| Compound | Space group | Case | Functional | Remark | Result |
|---|---|---|---|---|---|
| BaIr2GaSn | P4/nmm | neutral Sn-on-Ir antisite (4-fold site), 30-atom cell, from the pure elements | BEEF-vdW | doubtful: it includes the strain energy of another functional's geometry | energy of formation 1.4 eV |
| Pb7S3Se4 | C2/m | (100) surface, 8.6 Å film | r2SCAN meta-GGA | - | surface energy σ 0.4 J/m2 |